compound	symmetry	method	remark	result
Nb4AlC3	P63/mmc	r2SCAN with spin–orbit coupling	The undoped crystal's own electrons and holes change the coefficient by 10 μV/K or more up to 10²¹ per cm³ at 300 K, up to 10²¹ at 600 K and up to 10²¹ at 900 K, and the second set's often at heavier doping and lower temperature too. Those values, of which some even have their sign reversed, hang on the overlap, and on giving electrons and holes the same relaxation time. r2SCAN can close a real gap. HSE06 gives these bands no gap	S_c (undoped, 300 K) -22 uV/K; S_c (undoped, 600 K) -39 uV/K; S_c (undoped, 900 K) -53 uV/K
monoclinic CsAg₃Se₂	C2/m, No. 12	HSE06 with spin–orbit coupling	-	intrinsic thermopower along the most conductive direction at 600 K 50 uV/K
orthorhombic PbZrS₃	Pnma, No. 62	HSE06 with spin–orbit coupling	-	undoped Seebeck coefficient at 900 K -203 uV/K
B1 LaN	-	HSE06 with spin–orbit coupling	-	undoped Seebeck coefficient at room temperature -466 uV/K; undoped Seebeck coefficient at 600 K -241 uV/K; undoped Seebeck coefficient at 900 K -166 uV/K
fibrous red P	P1̄, No. 2	r2SCAN with spin–orbit coupling	-	undoped Seebeck coefficient at 900 K 15 uV/K
ZrP2	Pnma	HSE06 with spin–orbit coupling	-	undoped Seebeck coefficient at room temperature -1 uV/K
rhombohedral Zn₂Ga₂O₅	R3m, No. 160	r2SCAN with spin–orbit coupling	-	undoped Seebeck coefficient at 900 K -762 uV/K
alpha-SnS	Pnma	HSE06 with spin–orbit coupling	-	Seebeck coefficient S_a of the undoped material at room temperature -106 uV/K; intrinsic Seebeck coefficient along the b axis at room temperature 369 uV/K
hexagonal W₃MoSe₈	P6̄m2, No. 187	HSE06 with spin–orbit coupling	-	Seebeck coefficient S_a of the undoped material at 900 K -1 uV/K; S_c (undoped, 600 K) -679 uV/K; S_c (undoped, 900 K) -417 uV/K
rhombohedral CdAl₄P₄Se	R3m, No. 160	HSE06 with spin–orbit coupling	-	Seebeck coefficient S_a of the undoped material at 900 K -618 uV/K; S_c (undoped, 900 K) -1173 uV/K
scrutinyite (PbO₂)	-	HSE06 with spin–orbit coupling	-	undoped Seebeck coefficient at room temperature -297 uV/K; undoped Seebeck coefficient at 600 K -160 uV/K; undoped Seebeck coefficient at 900 K -125 uV/K
monoclinic Bi₃ScS₆	P2₁/m, No. 11	HSE06 with spin–orbit coupling	-	thermoelectric power of the undoped crystal along its second-best conducting axis at 600 K 23 uV/K
orthorhombic Rb₂Au₃Tl	Pmma, No. 51	r2SCAN with spin–orbit coupling	The undoped crystal's own electrons and holes change the coefficient by 10 μV/K or more up to 10²⁰ per cm³ at 300 K, up to 10²⁰ at 600 K and up to 10²¹ at 900 K, and the second set's often at heavier doping and lower temperature too. Those values, of which some even have their sign reversed, hang on the overlap, and on giving electrons and holes the same relaxation time. r2SCAN can close a real gap. HSE06 gives these bands no gap	undoped Seebeck coefficient at 600 K -5 uV/K
orthorhombic Sr₃Rh₈B₆	Fmmm, No. 69	r2SCAN with spin–orbit coupling	The undoped crystal's own electrons and holes change the coefficient by 10 μV/K or more up to 10²¹ per cm³ at 300 K, up to 10²¹ at 600 K and up to 10²¹ at 900 K, and the second set's often at heavier doping and lower temperature too. Those values, of which some even have their sign reversed, hang on the overlap, and on giving electrons and holes the same relaxation time. r2SCAN can close a real gap	undoped Seebeck coefficient at room temperature 3 uV/K; undoped Seebeck coefficient at 600 K 3 uV/K; undoped Seebeck coefficient at 900 K 3 uV/K
orthorhombic YAgSe₂	P2₁2₁2₁, No. 19	HSE06 with spin–orbit coupling	-	undoped Seebeck coefficient at 900 K 131 uV/K
monoclinic AgMnO₄	P2₁/c, No. 14	HSE06 with spin–orbit coupling	-	intrinsic thermopower along the most conductive direction at 600 K 350 uV/K; undoped Seebeck coefficient along the third-best conducting direction at 600 K 671 uV/K